With PBE+D3, we obtain for a neutral lithium-site vacancy (next to 3 Br and 1 I) in Li₂BrI (P3m1) (36-atom cell, from the pure elements) (remark: doubtful: it includes the strain energy of another functional's geometry) a defect formation energy of 3.8 eV.
Calculations on a neutral ruthenium-site vacancy in YRu₂Si₂ (I4/mmm) (25-atom cell, from the pure elements) with PET-MAD-S 1.6 (machine-learned potential) yield a defect formation energy of 2.5 eV.
With DFT (r2SCAN), we obtain for a neutral silicon-site vacancy (site 4 of 5) in SiGe (P1) (30-atom cell, Ge-rich) (remark: doubtful) a defect formation energy of 3.1 eV.
With PET-OMat-S (machine-learned potential), we obtain for a neutral antimony-site vacancy (site 1 of 2) in KNaSb₂O₆ (R3) (30-atom cell, from the pure elements) a defect formation energy of 12.2 eV.